Q: What does optB88-vdW give for Al₃BN₂P₂ (No. 115) (ε_biax = +1.6% in the (001) plane)?
A: The lowest optical phonon at the zone centre (negative if imaginary) is 180.1 cm⁻¹.

Q: What does GGA-PBEsol give for La₂PdAgGe₂ (No. 187)?
A: The lowest optical phonon at the zone centre (negative if imaginary) is -36.66 cm⁻¹.

Task: estimate the GGA-PBEsol result for Sc₄In₃N₇ (No. 160).
Answer: lowest optical phonon at the zone centre (negative if imaginary) 65.76 cm⁻¹, mean electronic relative permittivity 9.848, mean lattice thermal conductivity at 300 K 9.037 W/(m K), lattice thermal conductivity across the c axis at 300 K 10.34 W/(m K), mean lattice thermal conductivity at 300 K with a single isotope of each element 9.044 W/(m K) and long-wavelength refractive index (mean over directions) 3.138

Q: What does GGA-PBEsol give for Nb₄N₅ (No. 87) (ε_biax = -0.8% in the (001) plane)?
A: The lowest optical phonon at the zone centre (negative if imaginary) is 149.7 cm⁻¹.

Task: estimate the PET-OMat-S (machine-learned potential) result for MgHf₂Au₃ (No. 123).
Answer: lowest optical phonon at the zone centre (negative if imaginary) 47.33 cm⁻¹

Task: estimate the GGA-PBEsol result for TaNb₂HfN₄ (No. 25).
Answer: lowest optical phonon at the zone centre (negative if imaginary) 150.7 cm⁻¹, electron-phonon coupling constant λ 0.247 and electrons' mean free path at 300 K 7.343 nm

Q: What does rVV10 give for VNIBr3 (P-1) (on the lattice of VNICl3)?
A: The lowest optical phonon at the zone centre (negative if imaginary) is 40.47 cm⁻¹.

Q: What does PET-OMAD-S+D3(BJ) (machine-learned potential) give for GaBP2 (P3m1) (+3% biaxial strain in the (0001) plane)?
A: The lowest optical phonon at the zone centre (negative if imaginary) is 63.23 cm⁻¹.

Q: What does SevenNet-l3i5 (machine-learned potential) give for TlMgZnBO₃Br₂ (No. 146)?
A: The lowest optical phonon at the zone centre (negative if imaginary) is 27.74 cm⁻¹.

Task: estimate the r²SCAN result for BiAuF₆ (No. 225) (remark: doubtful: a missing or small moment may come from starting with too little spin, or none).
Answer: lowest optical phonon at the zone centre (negative if imaginary) 34.78 cm⁻¹

Q: What does r2SCAN+rVV10 give for Sn₂Hg₂STe₂Se (No. 6)?
A: The lowest optical phonon at the zone centre (negative if imaginary) is 16.52 cm⁻¹.

Q: What does r²SCAN give for Zn₂TiO₄ (No. 227)?
A: The lowest optical phonon at the zone centre (negative if imaginary) is 107.6 cm⁻¹, the mean lattice thermal conductivity at 300 K is 9.609 W/(m K) and the mean lattice thermal conductivity at 300 K with a single isotope of each element is 9.723 W/(m K).

Task: estimate the HSE06 result for Be₂PbZnTe₄ (No. 156) (with the lattice vectors of Be₂HgZnTe₄).
Answer: lowest optical phonon at the zone centre (negative if imaginary) -28.06 cm⁻¹

Task: estimate the HSE06+D3(BJ) result for WMoS₄ (No. 187).
Answer: lowest optical phonon at the zone centre (negative if imaginary) 38.48 cm⁻¹

Task: estimate the r²SCAN result for CaMn2NAs (Cmcm).
Answer: lowest optical phonon at the zone centre (negative if imaginary) 110.0 cm⁻¹

Q: What does PET-OMat-S (machine-learned potential) give for VMn₃Ge₂C₂ (No. 156)?
A: The lowest optical phonon at the zone centre (negative if imaginary) is 78.52 cm⁻¹.